Computed values

| compound | system | theory | remark | total energy referenced to 0.875 NaCl-type MgO plus 0.125 wurtzite-type BeO [meV per formula unit] |
|---|---|---|---|---|
| rocksalt-structured MgO/BeO superlattice with (110) interfaces | 7 and 1 cation planes in turn, stress-free | DFT-LDA | not checked against measurements | 133.0 |